crystal & symmetry & theory & result & measured \\
\hline
ScO(OH)·H₂O & No. 4 & r2SCAN+D4 & mass density 2.34 g/cc; energy relative to competing phases 30 meV atom⁻¹ & Sc(OH)3 (Im-3): density = 2.65 g/cm³ \\
LiMg2Tl5 & P4/mmm & r²SCAN & mass density 8.97 g/cc; energy relative to competing phases 41 meV atom⁻¹; energy of cohesion 1.97 eV/atom; density of states at the Fermi energy 0.38 per eV per atom & - \\
NaSnSb & P63mc & r2SCAN+rVV10 & mass density 4.67 g/cc; energy relative to competing phases -16 meV atom⁻¹; energy of cohesion 2.77 eV/atom & - \\
Li₂Sr₃Ge₃ & No. 63 & r2SCAN+rVV10 & mass density 4.10 g/cc; energy relative to competing phases 43 meV atom⁻¹; energy of cohesion 3.23 eV/atom; density of states at the Fermi energy 0.41 per eV per atom & - \\
KAg₃S₂ & No. 164 & r2SCAN+rVV10 & mass density 4.62 g/cc; energy of cohesion 3.20 eV/atom & - \\
K2Pb2Te3 & R3 & r²SCAN & mass density 5.35 g/cc; energy of cohesion 2.83 eV/atom & - \\
α-BeCl2 & Ibam & r2SCAN+rVV10 & mass density 2.04 g/cc; energy of cohesion 3.86 eV/atom & density = 1.899 g/cm³ (α' (metastable, orthorhombic body-centred, SiS2 type)); BeCl2 (phase not stated): cohesive energy = 1058.1 kJ/mol (298.15 K, enthalpy of atomisation at 298 K) \\
UPt₄Ge₁₂ & No. 204 & r²SCAN & mass density 9.78 g/cc; energy relative to competing phases 20 meV atom⁻¹; energy of cohesion 4.72 eV/atom; density of states at the Fermi energy 0.51 per eV per atom & - \\
CsRbBr5Cl & P21 & r2SCAN+rVV10 & mass density 3.72 g/cc; energy relative to competing phases 25 meV atom⁻¹; energy of cohesion 2.41 eV/atom & - \\
YNiAl₂ & No. 63 & r2SCAN+rVV10 & mass density 4.76 g/cc; energy relative to competing phases -39 meV atom⁻¹; energy of cohesion 4.86 eV/atom; density of states at the Fermi energy 0.38 per eV per atom & - \\
HfZr₃ & No. 221 & r²SCAN & mass density 8.12 g/cc; energy relative to competing phases 99 meV atom⁻¹; energy of cohesion 5.78 eV/atom; density of states at the Fermi energy 1.41 per eV per atom & - \\
CsAuCl₃ & No. 140 & rev-vdW-DF2 & mass density 4.96 g/cc; energy relative to competing phases 6 meV atom⁻¹; density of states at the Fermi energy 0.06 per eV per atom & - \\
minium (lead(II,IV) oxide) & - & r²SCAN & mass density 8.67 g/cc; energy relative to competing phases -26 meV atom⁻¹; energy of cohesion 4.00 eV/atom & density = 9100 kg/m³ (minium), cohesive energy = 3.3927 eV per atom (tetragonal, 0 K) \\
LiNbS₂ & No. 160 & r²SCAN & mass density 4.29 g/cc; energy relative to competing phases 14 meV atom⁻¹; energy of cohesion 4.97 eV/atom & - \\
hafnium tin carbide MAX phase & - & r²SCAN & mass density 11.69 g/cc; energy of cohesion 6.73 eV/atom; density of states at the Fermi energy 0.375 per eV per atom & density = 11.8 g/cm³ (theoretical density from lattice parameters) \\
BiTh2N2 & I4/mmm & r2SCAN+rVV10 & mass density 10.10 g/cc; energy relative to competing phases -162 meV atom⁻¹; energy of cohesion 6.72 eV/atom; density of states at the Fermi energy 0.16 per eV per atom & density = 10.3 g/cm³ (U2N2Sb type, body-centered tetragonal, X-ray density) \\
LiBa₂Sb₃ & No. 107 & r2SCAN+rVV10 & mass density 5.64 g/cc; energy relative to competing phases 94 meV atom⁻¹; energy of cohesion 3.36 eV/atom; density of states at the Fermi energy 0.44 per eV per atom & - \\
KBaP & No. 189 & r2SCAN+rVV10 & mass density 3.56 g/cc; energy relative to competing phases 42 meV atom⁻¹; energy of cohesion 3.08 eV/atom & - \\
LaCoGe & No. 129 & r²SCAN & mass density 7.15 g/cc; density of states at the Fermi energy 0.44 per eV per atom & - \\
AgAlGe & No. 40 & GGA-PBEsol & mass density 6.63 g/cc; density of states at the Fermi energy 0.37 per eV per atom & - \\
Hf3Ta2Ga3H & P63/mcm & r²SCAN & mass density 12.58 g/cc; energy relative to competing phases 15 meV atom⁻¹; energy of cohesion 5.60 eV/atom; density of states at the Fermi energy 0.29 per eV per atom & - \\
Na₂AgAsCl₆ & No. 146 & r2SCAN+rVV10 & mass density 3.09 g/cc; energy relative to competing phases 51 meV atom⁻¹; energy of cohesion 2.94 eV/atom & - \\
SrPt₃Be₂ & No. 191 & r²SCAN & mass density 12.27 g/cc; energy relative to competing phases -48 meV atom⁻¹; energy of cohesion 5.30 eV/atom; density of states at the Fermi energy 0.29 per eV per atom & - \\
MgZnSiP₃ & No. 9 & r²SCAN & mass density 2.83 g/cc; energy relative to competing phases 197 meV atom⁻¹; energy of cohesion 3.31 eV/atom; density of states at the Fermi energy 0.62 per eV per atom & - \\
Rb2ZnTiSe4 & C2 & r²SCAN & mass density 3.91 g/cc; energy relative to competing phases -19 meV atom⁻¹; energy of cohesion 3.55 eV/atom & - \\
KBe₂Sb₂ & No. 139 & r²SCAN & mass density 4.18 g/cc; energy relative to competing phases 43 meV atom⁻¹; energy of cohesion 2.91 eV/atom; density of states at the Fermi energy 0.16 per eV per atom & - \\
Li6NBr3 & Fm-3m & r2SCAN+rVV10 & mass density 2.78 g/cc; energy relative to competing phases 60 meV atom⁻¹; energy of cohesion 3.08 eV/atom & - \\
LiTaN₂ & No. 166 & r²SCAN & mass density 8.61 g/cc; energy relative to competing phases 47 meV atom⁻¹; energy of cohesion 6.01 eV/atom & - \\
PdAuAl & No. 123 & r²SCAN & mass density 11.91 g/cc; energy relative to competing phases 77 meV atom⁻¹; energy of cohesion 4.24 eV/atom; density of states at the Fermi energy 0.26 per eV per atom & - \\
Cu₆AlSn & No. 25 & r²SCAN & mass density 8.38 g/cc; energy relative to competing phases 35 meV atom⁻¹; energy of cohesion 3.85 eV/atom; density of states at the Fermi energy 0.29 per eV per atom & - \\
LuRhCl6 & P312 & rev-vdW-DF2 & mass density 4.07 g/cc; energy relative to competing phases 27 meV atom⁻¹ & - \\
Li₂B₃N₃Br₂ & No. 150 & rev-vdW-DF2 & mass density 2.55 g/cc & - \\